DFT results

compound	system	functional	remark	result
amorphous Ta2O5 with 4.7 OH per nm²	reaction Mo(cht)(CO)3 → Mo(cht)(CO)2* + CO (Mo(cht)(CO)3 = tricarbonyl(cycloheptatriene)molybdenum), 1.27 nm² cell, gas at 10 Pa	transition-state theory on HSE06-D3(BJ)//r2SCAN+rVV10	not checked against measurements; one patch of a glass that a learned potential made; other bonds change too; the slab has a lower form	Arrhenius-form activation energy for release of the gaseous product from the surface at 250 °C 0.40 eV; log10 k_des (k_des in s⁻¹) for the gaseous product at 250 °C 11.5
methylated amorphous SiO2 (a model of SiOCH), with 2.8 Si-CH3 and 1.4 OH per nm²	reaction O-H* + SiMe3Cl → O-SiMe3* + HCl (SiMe3Cl = chlorotrimethylsilane), 1.45 nm² cell, gas at 10 Pa	transition-state theory on optB88-vdW//r2SCAN+rVV10	not checked against measurements; one patch of a glass that a learned potential made; the slab may have a lower form	Arrhenius-form activation energy for release of the gaseous product from the surface at 250 °C 0.33 eV; log10 k_des (k_des in s⁻¹) for the gaseous product at 250 °C 11.7
disordered RuO2 layer on Ru(0001), with 3.8 OH per nm² (a model of ruthenium's native oxide)	reaction O-H* + MoF6 → O-MoF5* + HF, lateral cell area 1.57 nm², under 10 Pa of gas	transition-state theory on r2SCAN+rVV10	not checked against measurements; one patch of a glass that a learned potential made; the reference surface relaxed to a lower form	Arrhenius-form activation energy for release of the gaseous product from the surface at 250 °C 0.63 eV; log10 of the pre-exponential factor for product desorption in s⁻¹ at 250 °C 15.8; log10 k_des (k_des in s⁻¹) for the gaseous product at 250 °C 9.7
amorphous HfO2 with 6.7×10¹⁴ OH/cm²	reaction O-H* + WF6 → O-WF5* + HF, lateral cell area 1.19 nm², under 10 Pa of gas	transition-state theory on rev-vdW-DF2//r2SCAN+rVV10	not checked against measurements; one patch of a glass that a learned potential made	Arrhenius-form activation energy for release of the gaseous product from the surface at 250 °C 0.59 eV; log10 k_des (k_des in s⁻¹) for the gaseous product at 250 °C 10.5
hydroxylated m-ZrO2(-111) with 4.5 bridging OH/nm²	reaction O-H* + MoO2Br2 → O-MoO2Br* + HBr, lateral cell area 1.33 nm², under 10 Pa of gas	transition-state theory on optB88-vdW//r2SCAN+rVV10	not checked against measurements; with estimated vibrations	Arrhenius-form activation energy for release of the gaseous product from the surface at 250 °C 0.42 eV; log10 k_des (k_des in s⁻¹) for the gaseous product at 250 °C 12.5
β-Si3N4(0001) with 6.0 OH/nm² and 6.0 NH/nm²	reaction OH* + BuSH → SBu* + H2O (BuSH = butanethiol), lateral cell area 1.50 nm², under 10 Pa of gas	transition-state theory on HSE06-D3(BJ)//r2SCAN+rVV10	not checked against measurements; the slab has a lower form	Arrhenius-form activation energy for release of the gaseous product from the surface at 250 °C 0.34 eV; log10 k_des (k_des in s⁻¹) for the gaseous product at 250 °C 12.8
amorphous TiO2 with 4.1×10¹⁴ OH/cm²	reaction O-H* + Ru(dmpd)2 → O-Ru(dmpd)* + Hdmpd (Ru(dmpd)2 = bis(2,4-dimethylpentadienyl)ruthenium), lateral cell area 1.46 nm², under 10 Pa of gas	transition-state theory on HSE06-D3(BJ)//r2SCAN+rVV10	not checked against measurements; one patch of a glass that a learned potential made	Arrhenius-form activation energy for release of the gaseous product from the surface at 250 °C 1.76 eV; log10 k_des (k_des in s⁻¹) for the gaseous product at 250 °C 4.1
bare (0001) face of ruthenium	reaction [C5H6O2]H* + Hf(NEtMe)4 → [C5H6O2]Hf(NEtMe)3* + HNEtMe (Hf(NEtMe)4 = tetrakis(ethylmethylamido)hafnium) at a full inhibitor layer of acetylacetone (enol) (bound by Hacac → C5H7O2* + ½ H2; 2.5 per nm²), lateral cell area 1.57 nm², under 10 Pa of gas	transition-state theory on rev-vdW-DF2//r2SCAN+rVV10	not checked against measurements; with estimated vibrations	Arrhenius-form activation energy for release of the gaseous product from the surface at 250 °C 0.73 eV; log10 k_des (k_des in s⁻¹) for the gaseous product at 250 °C 9.2
amorphous Al2O3 with 7.2×10¹⁴ OH/cm²	reaction O-H* + AlMe2(OiPr) → O-AlMe2* + iPrOH (AlMe2(OiPr) = isopropoxodimethylaluminium) at a full inhibitor layer of (dimethylamino)trimethylsilane (bound by SiMe3(NMe2) + H* → SiC3H9* + C2H7N; 2.7 per nm²), less one molecule per cell,, lateral cell area 1.11 nm², under 10 Pa of gas	transition-state theory on HSE06-D3(BJ)//r2SCAN+rVV10	not checked against measurements; one patch of a glass that a learned potential made; the slab has a lower form; with estimated vibrations	Arrhenius-form activation energy for release of the gaseous product from the surface at 250 °C 0.56 eV; log10 k_des (k_des in s⁻¹) for the gaseous product at 250 °C 12.7; base-10 logarithm of the reactive sticking coefficient, 250 °C 0.0
AlN(0001), with NH2 on three in four of the top Al atoms and NH3 on the rest	reaction N-H* + MoO2Br2 → N-MoO2Br* + HBr, 1.00 nm² cell, gas at 10 Pa	transition-state theory on rev-vdW-DF2//r2SCAN+rVV10	not checked against measurements; the adsorbed by-product has given its proton to another atom; the polar slab has an unscreened field	Arrhenius-form activation energy for release of the gaseous product from the surface at 250 °C 0.41 eV; log10 k_des (k_des in s⁻¹) for the gaseous product at 250 °C 11.9
OH-terminated a-MoO3 (4.1 OH/nm²) as a model for molybdenum native oxide	reaction O-H* + Ru(EtCp)2 → O-Ru(EtCp)* + EtCpH (Ru(EtCp)2 = bis(ethylcyclopentadienyl)ruthenium), lateral cell area 1.46 nm², under 10 Pa of gas	transition-state theory on HSE06-D3(BJ)//r2SCAN+rVV10	not checked against measurements; one patch of a glass that a learned potential made	Arrhenius-form activation energy for release of the gaseous product from the surface at 250 °C 1.02 eV; log10 k_des (k_des in s⁻¹) for the gaseous product at 250 °C 8.8
Si(100)(2×1) saturated with one OH/H pair per dimer (all OH on one side of the row)	reaction OH* + BuSH → SBu* + H2O (BuSH = butanethiol), lateral cell area 1.18 nm², under 10 Pa of gas	transition-state theory on ωB97M-V//r2SCAN+rVV10	not checked against measurements	Arrhenius-form activation energy for release of the gaseous product from the surface at 250 °C 0.42 eV; log10 k_des (k_des in s⁻¹) for the gaseous product at 250 °C 11.9
hydroxylated w-ZnO(0001) with 5.6 bridging OH nm⁻²	reaction OH* + BuSH → SBu* + H2O (BuSH = butanethiol), lateral cell area 1.08 nm², under 10 Pa of gas	transition-state theory on r2SCAN+rVV10	not checked against measurements; an upper limit; the polar slab has an unscreened field; with estimated vibrations	Arrhenius-form activation energy for release of the gaseous product from the surface at 250 °C 1.11 eV; log10 of the pre-exponential factor for product desorption in s⁻¹ at 250 °C 15.8; log10 k_des (k_des in s⁻¹) for the gaseous product at 250 °C 5.1
bare W(110)	reaction C6H18NSi2* + H2O → SiMe3(NHSiMe3) + OH* at a full inhibitor layer of hexamethyldisilazane (bound by SiMe3(NHSiMe3) → Si2C6H18N* + ½ H2; 2.0 per nm²), 1.48 nm² cell, gas at 10 Pa	transition-state theory on optB88-vdW//r2SCAN+rVV10	r2SCAN+rVV10 missed its lab check on layers' densities and losses; some of the layer's molecules broke further as it was packed	Arrhenius-form activation energy for release of the gaseous product from the surface at 250 °C 1.08 eV; log10 k_des (k_des in s⁻¹) for the gaseous product at 250 °C 8.3
hydroxylated rutile SnO2(110), with 4.7 terminal OH and 4.7 bridging OH per nm²	reaction O-H* + SiMe3(NMe2) → O-SiMe3* + HNMe2 (SiMe3(NMe2) = (dimethylamino)trimethylsilane), lateral cell area 1.29 nm², under 10 Pa of gas	transition-state theory on optB88-vdW//r2SCAN+rVV10	not checked against measurements; a lower, reacted state exists; sensitive to the slab's thickness	Arrhenius-form activation energy for release of the gaseous product from the surface at 250 °C 0.52 eV; log10 k_des (k_des in s⁻¹) for the gaseous product at 250 °C 11.0